Calculated properties

With r2SCAN+rVV10, we obtain for an N atom (bonded to N, and to N of the surface) of intact adsorbed N2O on clean GaN(10-10) (coverage 1.01 per nm²) a bond length N-N of 1.24 Å, a bond length N-N (to the surface) of 1.45 Å and a height above the adsorbate-free surface's top heavy atom of 1.3 Å. Calculations on a N(O)-N(O) pair in argutite (GeO2) (charge +2, C1 symmetry) with RPBE at r2SCAN's lattice yield a bond length N-N (at the defect) of 1.240 Å. With r2SCAN+rVV10, we obtain for an N atom (in a molecule with no bond to the surface; bonded to N and C) of intact adsorbed benzotriazole on hydroxylated α-Al2O3(0001), with 15.3 bridging OH per nm² (coverage 0.73 per nm²) a bond length N-N of 1.29 Å, a bond length N-C of 1.37 Å and a height above the adsorbate-free surface's top heavy atom of 2.9 Å. Calculations on an N atom (bonded to N, and to 3 Al of the surface) of intact adsorbed N2O on clean (111) surface of aluminum (coverage 0.91 per nm²) with r2SCAN+rVV10 (remark: at best metastable, as a reacted form is lower) yield a bond length N-N of 1.34 Å, a shortest bond length N-Al (to the surface) of 1.95 Å, a longest bond length N-Al (to the surface) of 2.02 Å and a height above the adsorbate-free surface's top heavy atom of 1.1 Å.